DFT results

- Al3O3(PO4) [R3m]: DFT-r2SCAN electronic permittivity 2.78, ionic permittivity 4.27, refractive index 1.67, birefringence 0.009, reflectance below the gap 0.062, electronic polarisability 9.89 Å³ per formula unit